First-principles data

When Co4Pd6Pt4Be in I4/mmm is calculated with GGA-PBEsol, the heat of formation is -0.1 eV atom⁻¹.

When In2Se3 (phase not stated) is measured, the density is 5.67 g/cm³ (300 K) and the cohesive energy is 3.05 eV per atom (heats of formation). When 3R α-indium(III) selenide is calculated with r2SCAN+rVV10, the mass per unit volume is 5.22 g/cm3 and the atomization energy per atom is 3.33 eV atom⁻¹.

We ran r²SCAN on Fe2Pd6B in Fm-3m, no. 225 and found that its heat of formation is -0.2 eV atom⁻¹.

We ran r2SCAN+rVV10 on Al4As2Se3 in I4_1/amd, no. 141 and found that its heat of formation is -0.8 eV atom⁻¹.

When LuZrO3F in R3m, no. 160 is calculated with r²SCAN, the bulk modulus B_0 is 202 GPa.

When La7Ti4OsO21 in P3c1 is calculated with r2SCAN+U, the energy gain ΔE of the spin-spiral (SS) state vs. the lowest collinear state is 2.1 meV per magnetic atom, the spin-spiral period is 8 Å, the canting angle from collinear alignment of the spin spiral's closest spins that rotate relative to each other is 60 ° and the spin-spiral twist rate q is 430 ° per nm.

We ran r2SCAN+rVV10 on Cu2Ge2MoTe5 in P2/c, no. 13 and found that its maximum magnetic moment on an individual atom is 1.83 μ_B, its magnetisation μ_0M is 0.00 T, its absolute spin polarisation at the Fermi level is 0.00 % and its magnetic energy difference ΔE = E_other − E_FM (lowest-energy other order) is -4 meV per magnetic atom.

When Ba3Nb2Mo2O12 in C2/c is calculated with r²SCAN, the mass per unit volume is 6.24 g/cm3, the ΔE vs. competing phases is 36 meV per atom and the atomization energy per atom is 6.23 eV atom⁻¹.